We ran AM05 on ZrBi (P4/nmm) and found that its DOS within ~0.4 eV of EF is 0.592 states/eV per atom.
We ran r2SCAN meta-GGA on a neutral N-site vacancy in CaPtN (P42/mmc) (cell size N_atoms = 24) and found that its DOS within ~0.4 eV of EF is 0.270 states/eV per atom.